DFT results

- LuPb2 (I4/mmm), (100) surface, 11.5 Å film: r2SCAN WF 3.53 eV
- GeLaTa, (100)-oriented film, thickness t ≈ 8 Å (ordered-cell indices), Y substitution at the outermost La sites: r2SCAN WF 3.82 eV
- AgZn2Zr(110) surface (Fm-3m, #225), 4.5 Å thin film: HSE06 WF 3.99 eV
- LaAu2GaSi (P4/nmm), (100) surface, 4.3 Å film: r2SCAN WF 3.94 eV
- CoPd3 (P4/mmm), (110) surface, 5.7 Å film: HSE06 WF 4.74 eV
- HfSTe, Sn on the Hf site (Sn_{Hf}) (12-fold site) in a sheet, 1 of 12 replaced: r2SCAN+D3(BJ)-ATM WF 5.10 eV
- La4Pt4Sr, (100)-oriented film, thickness t ≈ 10 Å (ordered-cell indices), Y substitution at the outermost La sites: rVV10 WF 3.49 eV
- Ta3Pd (Cmmm), (100) surface, 6.9 Å film: PBEsol WF 4.18 eV
- LiNbOsSn(110) surface (F-43m, #216), 6.7 Å thin film: rev-vdW-DF2 WF 4.14 eV
- Ag2Au3(110) surface (I4/mmm, #139), 4.0 Å thin film: HSE06 (remark: doubtful) WF 4.91 eV
- Se4V3(110) surface (C2/m, #12), 9.6 Å thin film: r2SCAN (remark: not the ground state) WF 5.04 eV
- Fe2MnNi2Pt(110) surface (P4mm, #99), 7.4 Å thin film: PBEsol (remark: not the ground state) WF 4.74 eV
- Ba3Ga2Pd2(100) surface (Immm, #71), 8.7 Å thin film: WC WF 1.90 eV
- Pt5Ru(110) surface (P4/mmm, #123), 3.9 Å thin film: HSE06 WF 5.70 eV
- Ta2Mo3S5Se5 (Cm), sheet, 1 layer: r2SCAN (remark: doubtful) WF 5.66 eV
- Mo2O6W(100) surface (P42/mnm, #136), 7.4 Å thin film: HSE06 WF 6.28 eV
- NiPd2Te6(10-10) surface (P-31m, #162), 6.0 Å thin film: r2SCAN+rVV10 WF 4.92 eV
- Al3Sc3Si2Zn(10-10) surface (P-62m, #189), 11.6 Å thin film: HISS WF 3.27 eV
- CoMn2Zn(110) surface (F-43m, #216), 8.0 Å thin film: r2SCAN (remark: doubtful) WF 4.39 eV
- GaLaPd2(10-10) surface (P63/mmc, #194), 11.4 Å thin film: HISS WF 3.34 eV
- Ta2WAl (P4/mmm), (110) surface, 7.0 Å film: HSE06 WF 4.97 eV
- CaLa3Pt2 (Pmc21), (110) surface, 8.6 Å film: HSE06 WF 2.58 eV
- Se6Ti2Zr, neutral vacancy on the Se sublattice (V_{Se}) (next to 1 Ti and 2 Zr) in a sheet, calculated in a cell of 27 atoms: PBEsol WF 5.06 eV
- Hf2Ir3Mg(101) surface (P4/mmm, #123), 9.0 Å thin film: WC WF 3.81 eV
- CoGa2(001) surface (Cmcm, #63), 12.1 Å thin film: LDA WF 4.54 eV
- CaIn2LaPt4(11-20) surface (P-6m2, #187), 6.9 Å thin film: HSE06 WF 3.58 eV
- F2NiPt(11-20) surface (R-3m, #166), 8.4 Å thin film: HSE12 (remark: doubtful: this k-mesh is coarse for a metal) WF 4.15 eV
- LaRuSi2(010) surface (P21/m, #11), 10.2 Å thin film: r2SCAN WF 3.62 eV
- NSc2Y(11-20) surface (R-3m, #166), 6.5 Å thin film: HSE06 WF 3.08 eV
- FeCo5 (P4/mmm), (110) surface, 10.4 Å film: HSE12 (remark: doubtful: the run may have ended in a false, metastable or unconverged electronic or spin state) WF 3.84 eV
- Ir3Rh2(110) surface (I4/mmm, #139), 3.8 Å thin film: r2SCAN+SOC WF 5.47 eV
- HfMoGe (Pnma), (001) surface, 12.4 Å film: PBEsol WF 4.39 eV